{"formula": "CrB", "case": "(001)-oriented film, ~7 Å thick, outermost Cr replaced by Fe", "xc": "DFT (LDA)", "total magnetic moment per atom [μ_B/atom]": 0.3}
{"formula": "trigonal Mo4SSe7", "sg": "P3m1, no. 156", "case": "neutral Se_Mo defect (site 4 of 4), periodic cell with 36 atoms", "xc": "r²SCAN+D3(BJ)", "remark": "doubtful", "M_tot per cell [μB]": 0.374, "maximum atom-resolved spin moment [μB]": 0.157}
{"formula": "rutile GeO2", "sg": "P42/mnm", "case": "(100) surface, 8.9 Å film", "xc": "rigid-ion Morse (force field)", "surface formation energy [J m⁻²]": 2.1}
{"formula": "dhcp La", "sg": "P63/mmc", "case": "(0001) surface, 6.1 Å film", "xc": "revPBE", "density of states within about 0.2 eV of the Fermi energy [states/eV per atom]": 1.673}
{"formula": "trigonal InGa2PAs2", "sg": "P3m1, no. 156", "case": "Cd_Ga defect (next to 1 As and 3 P), substitution level 1/8", "xc": "DFT-r2SCAN", "energy of substitution [eV]": 0.9}
{"formula": "rhombohedral GaAlPSb", "sg": "R3m, no. 160", "case": "(11-20)-oriented surface, 8.3 Å thin film", "xc": "PET-OMAD-S (machine-learned potential)", "surface formation energy [J m⁻²]": 0.5}
{"formula": "3C-SiC", "sg": "F-43m", "case": "(110) surface, 15.5 Å film, hydrogen-capped", "xc": "DFT-PBE", "distance between the slab's top and bottom atomic planes, not counting H [Å]": 13.94, "smallest separation between two non-hydrogen atoms [Å]": 1.879}
{"formula": "tetragonal HfTaC2", "sg": "P4/mmm, no. 123", "case": "(110)-oriented surface, 9.1 Å thin film", "xc": "DFT-PBE", "average nearest-neighbor distance [Å]": 2.206, "extent of the slab's atomic coordinates along the surface normal [Å]": 6.911, "smallest interatomic separation [Å]": 2.076}
{"formula": "monoclinic NaSb", "sg": "P21/c, no. 14", "case": "(001)-oriented surface, 5.6 Å thin film", "xc": "HSE06@PBE", "computed electronic band gap [eV]": 1.7, "measured": "bulk NaSb (P21/c): band gap = 0.82 eV"}
{"formula": "hexagonal TaMoS2Se2", "sg": "P-6m2, no. 187", "case": "In_Mo defect, substitution level 1/4", "xc": "SevenNet-l3i5 (machine-learned potential)", "remark": "doubtful: it includes the strain energy of another functional's geometry", "energy of substitution [eV]": 2.9}
{"formula": "CuPt-ordered Ga2PAs", "sg": "R3m, no. 160", "case": "(11-20)-oriented surface, 5.9 Å thin film", "xc": "DFT-PBE", "ionization potential (IP) [eV]": 5.2}
{"formula": "monoclinic SnSi4", "sg": "C2/m, no. 12", "xc": "r²SCAN0", "computed widest band gap in the vicinity of the Fermi level [eV]": 1.519}